{"compound": "monoclinic sodium hydroxide", "space_group": "P2₁/m, monoclinic", "system": "(010)-oriented surface, 11.8 Å thin film", "method": "DFT (PBEsol)", "γ_surf [J/m^2]": 0.4}